Calculated properties

DFT-r2SCAN gives Sc3Se2S [Immm, #71] a wavenumber of the lowest-lying optical phonon at the Brillouin zone centre (negative if imaginary) of 97.16 1/cm.
DFT-PBEsol predicts that low-pressure magnesium boron nitride (+3% uniaxial strain along [1-100], other dimensions held) has a wavenumber of the lowest-lying optical phonon at the Brillouin zone centre (negative if imaginary) of 49.94 1/cm.
r2SCAN+D4 gives Ca4N2ClI [R-3m, #166] a wavenumber of the lowest-lying optical phonon at the Brillouin zone centre (negative if imaginary) of 65.96 1/cm, an average electronic part of the relative permittivity of 4.742, a zero-frequency electronic refractive index (directional average) of 2.178 and a birefringence (ne − no) of -0.056.
vdW-DF-cx predicts that ScNbRh4 [F-43m, #216] has a wavenumber of the lowest-lying optical phonon at the Brillouin zone centre (negative if imaginary) of -110.9 1/cm.
rVV10 gives SiTe2F5 [C2/m, #12] a wavenumber of the lowest-lying optical phonon at the Brillouin zone centre (negative if imaginary) of -254.7 1/cm.
PET-OMAD-S (machine-learned potential) gives BaAg2P2 [I4/mmm, #139] (on the lattice of BaCu2P2) a wavenumber of the lowest-lying optical phonon at the Brillouin zone centre (negative if imaginary) of 97.23 1/cm.
DFT-PBEsol gives AgCuGa2 [I-4m2, #119] a wavenumber of the lowest-lying optical phonon at the Brillouin zone centre (negative if imaginary) of 91.81 1/cm.
r2SCAN+D3(BJ) predicts that NaScBi2O6 [R3, #146] (+3% biaxial strain in the (0001) plane, other dimensions held) has a wavenumber of the lowest-lying optical phonon at the Brillouin zone centre (negative if imaginary) of 98.93 1/cm.
Experimentally, SnO2 (P42/mnm) has a thermal conductivity of 0.302 W/(cm K) (ceramic, 310.5 K, 98 wt% SnO2, bulk density 6.56 g/cm3), a thermal conductivity of 55 W/(m K) (rutile, in the basal plane) and a thermal conductivity of 51.4 W/(m K) (tetragonal, single crystal, along c, 298 K, laser flash). DFT-PBEsol gives cassiterite (tin dioxide) a wavenumber of the lowest-lying optical phonon at the Brillouin zone centre (negative if imaginary) of 102.8 1/cm, a Tr(κL)/3 at 300 K of 38.78 W/m-K, an in-plane (⊥ c) lattice thermal conductivity at 300 K of 32.32 W/m-K, a lattice thermal conductivity in the c direction at 300 K of 51.69 W/m-K and an isotopically pure lattice thermal conductivity κ_pure at 300 K, averaged over x, y and z of 40.92 W/m-K.
DFT-PBEsol gives BAlAs2 [Pmm2, #25] a wavenumber of the lowest-lying optical phonon at the Brillouin zone centre (negative if imaginary) of 64.21 1/cm.
DFT (LDA) gives CIN [R3m, #160] (at 1 GPa) a wavenumber of the lowest-lying optical phonon at the Brillouin zone centre (negative if imaginary) of 171.0 1/cm.
DFT-PBEsol gives NaLaSnO4 [P4/nmm, #129] a wavenumber of the lowest-lying optical phonon at the Brillouin zone centre (negative if imaginary) of -39.83 1/cm, an average electronic part of the relative permittivity of 4.168, a zero-frequency electronic refractive index (directional average) of 2.042 and a birefringence (ne − no) of -0.030.
PET-MAD-S 1.6 (machine-learned potential) predicts that Rh2Sn3Pb [Fmm2, #42] has a wavenumber of the lowest-lying optical phonon at the Brillouin zone centre (negative if imaginary) of 74.07 1/cm.
DFT-r2SCAN gives In2Ga2AlP5 [Imm2, #44] a wavenumber of the lowest-lying optical phonon at the Brillouin zone centre (negative if imaginary) of 63.09 1/cm, a Tr(κL)/3 at 300 K of 26.54 W/m-K and an isotopically pure lattice thermal conductivity κ_pure at 300 K, averaged over x, y and z of 26.88 W/m-K.
optPBE-vdW gives TiNi2P2 [I4/mmm, #139] a wavenumber of the lowest-lying optical phonon at the Brillouin zone centre (negative if imaginary) of 128.1 1/cm.
DFT-PBEsol gives ordered AlP0.2As0.8 [I-4, #82] a wavenumber of the lowest-lying optical phonon at the Brillouin zone centre (negative if imaginary) of 111.0 1/cm, an average electronic part of the relative permittivity of 9.267, a Tr(κL)/3 at 300 K of 41.72 W/m-K, an in-plane (⊥ c) lattice thermal conductivity at 300 K of 42.04 W/m-K, a lattice thermal conductivity in the c direction at 300 K of 41.09 W/m-K and an isotopically pure lattice thermal conductivity κ_pure at 300 K, averaged over x, y and z of 41.72 W/m-K.